{"formula": "Al3ZnBa (100) surface", "sg": "I-4m2, #119", "case": "8.9 Å thick film", "xc": "MACE-MPA-0 (machine-learned potential)", "surface formation energy [J m-2]": 0.72}
{"formula": "VZrHfS6", "sg": "R3, #146", "case": "neutral vanadium antisite on the Hf site, 36 atoms per supercell", "xc": "PBEsol+DMFT", "largest paramagnetic-state d-shell local moment at long times [μ_B]": 1.200, "largest instantaneous d-electron local moment [μ_B]": 2.005}